Q: What does harmonic transition-state theory on r2SCAN+rVV10//rev-vdW-DF2 give for the reaction Ru(tmm)(CO)3* + O* → Ru(tmm)(CO)2* + CO2* on Ru(10-15) (tmm: trimethylenemethane) (remark: the same calculation in rev-vdW-DF2 missed its lab check on barriers; the path may rise further; only an estimate, as no saddle converged)?
A: The log10 of the forward reaction rate per site in s⁻¹ at unit coverages and 200 °C is 0.2, the log10 of the forward reaction rate per site in s⁻¹ at unit coverages and 300 °C is 2.5, the log10 of the forward reaction rate per site in s⁻¹ at unit coverages and 400 °C is 4.1 and the log10 of the reverse rate constant in s⁻¹ at 300 °C, per site at unit coverages is 1.6.

Task: estimate the harmonic transition-state theory on optB88-vdW//rev-vdW-DF2 result for the reaction (CH3)3CNH* → (CH3)3CN* + H* on Mo(110) (remark: the same calculation in rev-vdW-DF2 missed its lab check on barriers).
Answer: log10 of the rate constant of the forward reaction in s⁻¹ at 200 °C 11.1, log10 of the rate constant of the forward reaction in s⁻¹ at 300 °C 11.5, log10 of the rate constant of the forward reaction in s⁻¹ at 400 °C 11.8 and log10 of the reverse rate constant in s⁻¹ at 300 °C, per site at unit coverages 0.3

Task: estimate the harmonic transition-state theory on rev-vdW-DF2 result for the reaction Rh(C2H4)2(Cp)* + H* → Rh(C2H4)2* + CpH* on Al/Rh-terminated RhAl(110) (remark: this method missed its lab check on barriers; the path may rise further; only an estimate, as no saddle converged).
Answer: log10 of the forward reaction rate per site in s⁻¹ at unit coverages and 200 °C 0.2, log10 of the forward reaction rate per site in s⁻¹ at unit coverages and 300 °C 2.4, log10 of the forward reaction rate per site in s⁻¹ at unit coverages and 400 °C 3.9 and log10 of the reverse rate constant in s⁻¹ at 300 °C, per site at unit coverages -9.9

Q: What does harmonic transition-state theory on optB88-vdW//rev-vdW-DF2 give for NH$_3$* → NH$_2$* + H* on Rh(111) precovered with 6.0 NH/nm² (1.01 nm² cell) (remark: the same calculation in rev-vdW-DF2 missed its lab check on clean surfaces' barriers)?
A: The log10 of the rate constant of the forward reaction in s⁻¹ at 200 °C is 1.5, the log10 of the rate constant of the forward reaction in s⁻¹ at 300 °C is 3.5, the log10 of the rate constant of the forward reaction in s⁻¹ at 400 °C is 4.9, the log10 of the reverse rate constant in s⁻¹ at 300 °C, per site at unit coverages is 6.1 and the log10 of the probability of reaction per impinging gas molecule at 300 °C, provided the layer does not block it is -6.7.

Q: What does harmonic transition-state theory on r2SCAN+rVV10//rev-vdW-DF2 give for the loss of SiCl$_3$ from cyclo[CH(SiCl$_3$)CHCHCHCH](a) to give Cp(a) + SiCl$_3$(a) on tetragonal-phase MoSi$_2$ (Si-terminated (112) surface) (remark: the same calculation in rev-vdW-DF2 missed its lab check on barriers; the saddle is mainly another motion than the bond's breaking)?
A: The log10 of the rate constant of the forward reaction in s⁻¹ at 200 °C is -5.7, the log10 of the rate constant of the forward reaction in s⁻¹ at 300 °C is -2.3, the log10 of the rate constant of the forward reaction in s⁻¹ at 400 °C is 0.1 and the log10 of the reactive sticking coefficient at 300 °C is -4.3.

Task: estimate the harmonic transition-state theory on RPBE//rev-vdW-DF2 result for breakdown of Al(CH$_3$)$_3$ already adsorbed on Al/Ni-terminated NiAl(110) into Al(CH$_3$)$_2$* and CH$_3$*.
Answer: log10 of the rate constant of the forward reaction in s⁻¹ at 200 °C 11.2, log10 of the rate constant of the forward reaction in s⁻¹ at 300 °C 11.6, log10 of the rate constant of the forward reaction in s⁻¹ at 400 °C 11.8, log10 of the reverse rate constant in s⁻¹ at 300 °C, per site at unit coverages 10.1 and log10 of the reactive sticking coefficient at 300 °C -7.0

Q: What does harmonic transition-state theory on rev-vdW-DF2 give for Mo(NH)F$_2$* → MoNF$_2$* + H* on the Mo/N-terminated β-Mo$_2$N(001) surface (remark: this method missed its lab check on barriers; the barrier may be too low, as DFT didn't follow the whole path)?
A: The log10 of the rate constant of the forward reaction in s⁻¹ at 200 °C is 2.0, the log10 of the rate constant of the forward reaction in s⁻¹ at 300 °C is 3.9, the log10 of the rate constant of the forward reaction in s⁻¹ at 400 °C is 5.2 and the log10 of the reverse rate constant in s⁻¹ at 300 °C, per site at unit coverages is 3.6.

Task: estimate the harmonic transition-state theory on RPBE//rev-vdW-DF2 result for the reaction SiCl2CH3* → SiClCH3* + Cl* on Si-terminated C49-TiSi2(021) (axes a < c < b) (remark: the saddle is mainly another motion than the bond's breaking).
Answer: log10 of the rate constant of the forward reaction in s⁻¹ at 200 °C 6.4, log10 of the rate constant of the forward reaction in s⁻¹ at 300 °C 7.4, log10 of the rate constant of the forward reaction in s⁻¹ at 400 °C 8.1 and log10 of the reverse rate constant in s⁻¹ at 300 °C, per site at unit coverages 4.3

Task: estimate the harmonic transition-state theory on rev-vdW-DF2 result for the reaction AlH3(N(CH3)3)* → AlH3* + N(CH3)3* on Ir(111) precovered with 11.6 Al per nm² (1.03 nm² cell) (remark: this method missed its lab check on clean surfaces' barriers; the surface itself rearranges; an adsorbed state may be short-lived; the barrier may be too high, as the path starts above the reactants' lowest state; the saddle has no imaginary mode on a rigid slab; the search may have missed a lower arrangement of the layer; may be too fast, as any rise to the separated fragments isn't counted).
Answer: log10 of the rate constant of the forward reaction in s⁻¹ at 200 °C 8.1, log10 of the rate constant of the forward reaction in s⁻¹ at 300 °C 8.9 and log10 of the rate constant of the forward reaction in s⁻¹ at 400 °C 9.5

Q: What does harmonic transition-state theory on optB88-vdW//rev-vdW-DF2 give for the reaction CCCCC* → CCC* + C2* on Al-terminated Al3Ti(110) (remark: the same calculation in rev-vdW-DF2 missed its lab check on barriers)?
A: The log10 of the rate constant of the forward reaction in s⁻¹ at 200 °C is 2.9, the log10 of the rate constant of the forward reaction in s⁻¹ at 300 °C is 4.8, the log10 of the rate constant of the forward reaction in s⁻¹ at 400 °C is 6.1 and the log10 of the reverse rate constant in s⁻¹ at 300 °C, per site at unit coverages is -2.0.

Task: estimate the harmonic transition-state theory on rev-vdW-DF2 result for the reaction SiBr2CH3* → SiBrCH3* + Br* on Si-terminated TaSi2(10-12) (remark: this method missed its lab check on barriers).
Answer: log10 of the rate constant of the forward reaction in s⁻¹ at 200 °C 11.7, log10 of the rate constant of the forward reaction in s⁻¹ at 300 °C 11.8, log10 of the rate constant of the forward reaction in s⁻¹ at 400 °C 11.9 and log10 of the reverse rate constant in s⁻¹ at 300 °C, per site at unit coverages 8.9

Task: estimate the harmonic transition-state theory on r2SCAN+rVV10//rev-vdW-DF2 result for the reaction SiF3* → SiF2* + F* on Co/Si-terminated CoSi(100) (remark: the same calculation in rev-vdW-DF2 missed its lab check on barriers; the slab's lower magnetic state isn't used).
Answer: log10 of the rate constant of the forward reaction in s⁻¹ at 200 °C 5.3, log10 of the rate constant of the forward reaction in s⁻¹ at 300 °C 6.6, log10 of the rate constant of the forward reaction in s⁻¹ at 400 °C 7.5 and log10 of the reverse rate constant in s⁻¹ at 300 °C, per site at unit coverages 10.9

Q: What does harmonic transition-state theory on r2SCAN+rVV10//rev-vdW-DF2 give for the surface reaction CH$_3$CC* → CH$_2$CC* + H* on the Si-terminated PtSi(011) surface (axes b < a < c) (remark: the same calculation in rev-vdW-DF2 missed its lab check on barriers)?
A: The log10 of the rate constant of the forward reaction in s⁻¹ at 200 °C is 0.3, the log10 of the rate constant of the forward reaction in s⁻¹ at 300 °C is 2.3, the log10 of the rate constant of the forward reaction in s⁻¹ at 400 °C is 3.8 and the log10 of the reverse rate constant in s⁻¹ at 300 °C, per site at unit coverages is -1.2.

Task: estimate the harmonic transition-state theory on rev-vdW-DF2 result for cleavage of fluorine from surface-bound SiH$_3$F, with SiH$_3$ and F both staying adsorbed, on NbSi$_2$(10$\bar{1}$2) terminated by silicon (remark: this method missed its lab check on barriers).
Answer: log10 of the rate constant of the forward reaction in s⁻¹ at 200 °C 7.1, log10 of the rate constant of the forward reaction in s⁻¹ at 300 °C 8.1, log10 of the rate constant of the forward reaction in s⁻¹ at 400 °C 8.8, log10 of the reverse rate constant in s⁻¹ at 300 °C, per site at unit coverages 7.3 and log10 of the reactive sticking coefficient at 300 °C -0.4

Task: estimate the harmonic transition-state theory on optB88-vdW//rev-vdW-DF2 result for cleavage of chlorine from surface-bound SiCl$_2$I$_2$, with SiClI$_2$ and Cl both staying adsorbed, on CoSi$_2$(111) terminated by silicon (remark: the same calculation in rev-vdW-DF2 missed its lab check on barriers).
Answer: log10 of the rate constant of the forward reaction in s⁻¹ at 200 °C 3.3, log10 of the rate constant of the forward reaction in s⁻¹ at 300 °C 5.1, log10 of the rate constant of the forward reaction in s⁻¹ at 400 °C 6.4, log10 of the reverse rate constant in s⁻¹ at 300 °C, per site at unit coverages -1.8 and log10 of the reactive sticking coefficient at 300 °C -6.5

Q: What does harmonic transition-state theory on rev-vdW-DF2 give for the reaction Ru(Me-amd)2(CO)2* → Ru(Me-amd)2(CO)* + CO* on Al-terminated RuAl(100) (Me-amd: N,N'-dimethylacetamidinate) (remark: this method missed its lab check on barriers; DFT didn't follow the whole path)?
A: The log10 of the rate constant of the forward reaction in s⁻¹ at 200 °C is 3.4, the log10 of the rate constant of the forward reaction in s⁻¹ at 300 °C is 5.1, the log10 of the rate constant of the forward reaction in s⁻¹ at 400 °C is 6.4, the log10 of the reverse rate constant in s⁻¹ at 300 °C, per site at unit coverages is -12.3 and the log10 of the reactive sticking coefficient at 300 °C is 0.0.

Q: What does harmonic transition-state theory on r2SCAN+rVV10//rev-vdW-DF2 give for the dissociation of adsorbed CH$_3$C(O)$_2$N into adsorbed CH$_3$C(O)N and O on Cu(111) (remark: the same calculation in rev-vdW-DF2 missed its lab check on barriers)?
A: The log10 of the rate constant of the forward reaction in s⁻¹ at 200 °C is 12.2, the log10 of the rate constant of the forward reaction in s⁻¹ at 300 °C is 12.4, the log10 of the rate constant of the forward reaction in s⁻¹ at 400 °C is 12.5 and the log10 of the reverse rate constant in s⁻¹ at 300 °C, per site at unit coverages is -0.6.